{"formula": "orthorhombic BaCu3InS4", "sg": "Ama2", "xc": "HSE06 hybrid DFT", "net moment [μB/atom]": 0.00}
{"formula": "monoclinic AlNbO4", "sg": "C2/m", "xc": "r2SCAN meta-GGA", "net moment [μB/atom]": 0.00}
{"formula": "monoclinic Ca3GaN3", "sg": "Cm", "xc": "r2SCAN meta-GGA", "net moment [μB/atom]": 0.00}
{"formula": "Ag2HgI4", "sg": "P21", "xc": "r2SCAN meta-GGA", "net moment [μB/atom]": 0.00}
{"formula": "orthorhombic SiCl2 (silicon dichloride)", "sg": "Cmcm", "xc": "r2SCAN+D4", "net moment [μB/atom]": 0.00}
{"formula": "anticotunnite magnesium germanide", "xc": "r2SCAN meta-GGA", "net moment [μB/atom]": 0.00}
{"formula": "orthorhombic Na2CrSe2", "sg": "Ibam", "xc": "r2SCAN+rVV10", "net moment [μB/atom]": 0.00}
{"formula": "orthorhombic CsHgSbSe3", "sg": "Cmc21", "xc": "r2SCAN+rVV10", "net moment [μB/atom]": 0.00}
{"formula": "monoclinic Au4HgPbSb2", "sg": "Pm", "xc": "r2SCAN meta-GGA", "net moment [μB/atom]": 0.00}
{"formula": "orthorhombic NbO2F (niobium dioxyfluoride)", "sg": "Pmma", "xc": "r2SCAN meta-GGA", "net moment [μB/atom]": 0.00}
{"formula": "trigonal Al2Zr3Te8Cl2", "sg": "P-3m1", "xc": "r2SCAN+D4", "net moment [μB/atom]": 0.00}
{"formula": "cubic Rb2LiScF6", "sg": "Fm-3m", "xc": "r2SCAN meta-GGA", "net moment [μB/atom]": 0.00}
{"formula": "cubic Pa3Co3Sb4", "sg": "I-43d", "xc": "r2SCAN meta-GGA", "net moment [μB/atom]": 0.00}
{"formula": "monoclinic BeTh2O5", "sg": "Cm", "xc": "HSE06 hybrid DFT", "net moment [μB/atom]": 0.00}
{"formula": "CdSb2Se", "sg": "P63/mmc", "xc": "r2SCAN+rVV10", "net moment [μB/atom]": 0.00}
{"formula": "spinel mercury chromite", "xc": "HSE06 hybrid DFT", "net moment [μB/atom]": 0.86}